r2SCAN run on Co2Si2Ti (space group I4/mmm), on the lattice of Co2HfSi2 finished: nearest-neighbor distance averaged over all atoms = 2.348 Å, average of the 16 shortest interatomic distances from the Ti site = 2.937 Å
r2SCAN run on TaCoCu2 (space group Pmmn) finished: mass per unit volume = 12.10 g/cc, nearest-neighbor distance averaged over all atoms = 2.453 Å, unit cell dimension a = 4.313 Å, unit-cell edge length b = 4.923 Å, c = 4.742 Å, average of the 12 shortest interatomic distances from the Co site = 2.616 Å